{"compound": "gaseous WCl5(thf)⁺", "system": "cation of: pentachloro(tetrahydrofuran)tungsten", "method": "ωB97M-V//ωB97X-D3(BJ)", "ground-state spin multiplicity (2S + 1)": 1}
{"compound": "gaseous NiCl2(tmeda)⁺", "system": "cation of: dichloro(tetramethylethylenediamine)nickel", "method": "ωB97M-V//ωB97X-D3(BJ)", "remark": "a ground state's spin is unsure", "ground-state spin multiplicity (2S + 1)": 4}
{"compound": "gaseous MoCpBr(CO)2", "method": "ωB97M-V//ωB97X-D3(BJ)", "spin multiplicity of the ground state": 1}
{"compound": "gaseous Hf(CH3NCH2)(N(CH3)2)2Cp", "method": "ωB97M-V//ωB97X-D3(BJ)", "spin multiplicity of the ground state": 2}
{"compound": "gaseous Rh(NH2)3F3", "method": "ωB97M-V//ωB97X-D3(BJ)", "remark": "spin-contaminated", "spin multiplicity of the ground state": 2}
{"compound": "gaseous Ru(CH3N(CH3)NH)Cl3", "method": "ωB97M-V//ωB97X-D3(BJ)", "remark": "a ground state's spin is unsure", "spin multiplicity of the ground state": 1}
{"compound": "gaseous Co(N(CH3)2)(tmeda)Cl", "system": "tmeda: tetramethylethylenediamine", "method": "ωB97M-V//ωB97X-D3(BJ)", "spin multiplicity of the ground state": 4}
{"compound": "gaseous VCl3(OSiMe3)⁻", "system": "anion of: trichloro(trimethylsiloxo)vanadium", "method": "ωB97M-V//ωB97X-D3(BJ)", "ground-state spin multiplicity (2S + 1)": 3}
{"compound": "gaseous Mo(SiHCl2)I3", "method": "ωB97M-V//ωB97X-D3(BJ)", "spin multiplicity of the ground state": 3}
{"compound": "gaseous Cr(CO)4(PMe3)⁺", "system": "cation of: tetracarbonyl(trimethylphosphine)chromium", "method": "ωB97M-V//ωB97X-D3(BJ)", "remark": "a ground state's spin is unsure", "ground-state spin multiplicity (2S + 1)": 4}
{"compound": "gaseous Rh(PH2)Cl2", "method": "ωB97M-V//ωB97X-D3(BJ)", "spin multiplicity of the ground state": 3}
{"compound": "gaseous MnCpCl", "method": "ωB97M-V//ωB97X-D3(BJ)", "spin multiplicity of the ground state": 6}
{"compound": "gaseous Co(SiH3)(CO)3⁺", "system": "rearranged, cation of: tricarbonyl(silyl)cobalt", "method": "ωB97M-V//ωB97X-D3(BJ)", "ground-state spin multiplicity (2S + 1)": 2}
{"compound": "gaseous PdH(hfac)⁻", "system": "anion of: (hexafluoroacetylacetonato)hydridopalladium", "method": "ωB97M-V//ωB97X-D3(BJ)", "ground-state spin multiplicity (2S + 1)": 2}
{"compound": "gaseous MoClF3", "method": "ωB97M-V//ωB97X-D3(BJ)", "spin multiplicity of the ground state": 3}
{"compound": "gaseous Pt(CH3CH2O)F5", "method": "ωB97M-V//ωB97X-D3(BJ)", "spin multiplicity of the ground state": 3}
{"compound": "gaseous Rh(CH3O)3", "method": "ωB97M-V//ωB97X-D3(BJ)", "spin multiplicity of the ground state": 1}